Simulation summary

Within MACE-MPA-0 (machine-learned potential), Mg2SSe in P3m1 is found to have a shear modulus (Hill average) of 16.84 GPa, a Young's modulus (Hill average) of 45.32 GPa, an elastic constant C11 of 74.78 GPa, an elastic constant C12 of 45.15 GPa, an elastic constant C13 of 33.52 GPa and an elastic constant C33 of 68.62 GPa.

Within PET-MAD-S 1.6+D3(BJ) (machine-learned potential), Sc3AlN4 in R-3m (+1.5% biaxial strain in the (10-10) plane, other dimensions held) is found to have an energy relative to the unstrained cell of 7.772 meV/atom and a mean in-plane stress, positive in tension of 7.714 GPa.